First-principles data

With PET-OMAD-S (machine-learned potential), we obtain for Ta2TiHfSi8 in Pm (-2.4% equibiaxial strain in (001)) a strain-induced change in total energy of 16.76 meV atom⁻¹ and a mean in-plane stress (negative in compression) of -7.783 GPa.
With PBE, we obtain for zinc-blende indium phosphide ((001)-plane biaxial strain: -4.5%, cell clamped out of plane) a strain-induced change in total energy of 50.80 meV atom⁻¹ and a mean in-plane stress (negative in compression) of -7.414 GPa.
Calculations on CuPt-ordered Ga0.5Al0.5As (under uniaxial strain of -0.75% in the [0001] direction) with PBE yield a strain-induced change in total energy of 0.801 meV atom⁻¹ and a σ (uniaxial, tension positive) of -0.919 GPa.
With PBEsol, we obtain for Na3Cl2Br in P-6m2 ((0001)-plane biaxial strain: +3%, cell clamped out of plane) a strain-induced change in total energy of 6.967 meV atom⁻¹ and a mean in-plane stress (negative in compression) of 1.477 GPa.
With MACE-MPA-0 (machine-learned potential), we obtain for PtNi in R-3m (+2.4% uniaxial deformation along [0001], cell otherwise fixed) a strain-induced change in total energy of 8.082 meV atom⁻¹ and a σ (uniaxial, tension positive) of 7.587 GPa.
With PBEsol, we obtain for lanthanum yttrium oxide in P3m1 (under uniaxial strain of +3% in the [11-20] direction) a strain-induced change in total energy of 2.700 meV atom⁻¹ and a σ (uniaxial, tension positive) of 2.227 GPa.
Calculations on TiZr2SSe5 in Cm (under uniaxial strain of -1% in the [010] direction) with r²SCAN+D3(BJ) yield a strain-induced change in total energy of 0.956 meV atom⁻¹ and a σ (uniaxial, tension positive) of -1.203 GPa.
Calculations on wurtzite gallium nitride in P63mc ((0001)-plane biaxial strain: +3%, cell clamped out of plane) with GFN1-xTB (tight binding) yield a strain-induced change in total energy of 16.16 meV atom⁻¹ and a mean in-plane stress (negative in compression) of 6.143 GPa.
Calculations on InVO4 in I41/a (-0.75% uniaxial strain along [110]) with PBEsol yield a strain-induced change in total energy of 0.199 meV atom⁻¹ and a σ (uniaxial, tension positive) of -0.734 GPa.
With PET-OMat-S+D3(BJ) (machine-learned potential), we obtain for AlAsS2Se2 in P-4 (under uniaxial strain of +2% in the [110] direction) a strain-induced change in total energy of 0.230 meV atom⁻¹ and a σ (uniaxial, tension positive) of 0.152 GPa.
Calculations on Ti3HfC2N2 in Pmm2 (under uniaxial strain of +3% in the [010] direction) with GFN1-xTB (tight binding) yield a strain-induced change in total energy of 9.731 meV atom⁻¹ and a σ (uniaxial, tension positive) of 9.403 GPa.
With PBE, we obtain for In3Ga5N4As4 in P3m1 (-1.5% uniaxial strain along [1-100]) a strain-induced change in total energy of 1.200 meV atom⁻¹ and a σ (uniaxial, tension positive) of -1.248 GPa.